Calculated properties

orthorhombic Cd₂Zn₂PbGeO₈ (Pmm2) by DFT-r2SCAN -> max. Γ phonon freq. (computed cell) 725.4 cm⁻¹
monoclinic SnGeO₄ (C2) by SevenNet-0 (machine-learned potential) -> max. Γ phonon freq. (computed cell) 883.5 cm⁻¹